Simulation summary

| Compound | Space group | System | Functional | Computed minimum vertical band gap [eV] |
|---|---|---|---|---|
| orthorhombic ordered Hg0.75Cd0.25Se0.25Te0.75 | Pmm2 | same cell size and shape as Hg3ZnSeTe3 | hybrid DFT (HSE06) | 0.295 |